compound & space group & theory & Slack-model lattice thermal conductivity κ$_L$ at 300 K [W m-1 K-1] \\
\hline
B2 O6 Sr1 Zr1 & R-3c, #167 & Slack's formula on r2SCAN's elastic constants & 2.0 \\
Sr2CaH6 & Pnma & Slack's formula on r2SCAN's elastic constants & 2.3 \\